First-principles data

a free-standing (111) film of 2 cation layers cut from polar orthorhombic (Pca21) HfO2, polar axis c, with 4 H2O taken up on each face per 45 Å² cell; r²SCAN+rVV10 (remark: not checked against measurements); change from the bulk in the spacing between cation layers 1 and 2 (counted from the polarization's positive face): 1.4 %
substrate-free Hf0.5Zr0.5O2 film with a thickness of 6 cation layers, cut parallel to the (100) plane of the polar Pca21 crystal, polar axis c, Hf and Zr in alternate planes, with 2 × (O added as a peroxide) on each face per 26 Å² cell; r²SCAN+rVV10 (remark: not checked against measurements); change from the bulk in the spacing between cation layers 1 and 2 (counted from the polarization's positive face): 0.1 %; change from the bulk in the spacing between cation layers 2 and 3 (counted from the polarization's positive face): 0.6 %; change from the bulk in the spacing between cation layers 3 and 4 (counted from the polarization's positive face): 0.4 %; change from the bulk in the spacing between cation layers 4 and 5 (counted from the polarization's positive face): 0.6 %; change from the bulk in the spacing between cation layers 5 and 6 (counted from the polarization's positive face): 0.5 %
a free-standing (-101) film of 8 cation layers cut from monoclinic (P21/c) ZrO2, with 1 H2O taken up on each face per 35 Å² cell; r²SCAN+rVV10 (remark: not checked against measurements); change from the bulk in the spacing between cation layers 1 and 2 (counted from the surface, mean of both faces): -5.7 %; change from the bulk in the spacing between cation layers 2 and 3 (counted from the surface, mean of both faces): 3.8 %; change from the bulk in the spacing between cation layers 3 and 4 (counted from the surface, mean of both faces): 0.6 %; change from the bulk in the spacing between cation layers 4 and 5 (counted from the surface, mean of both faces): 0.1 %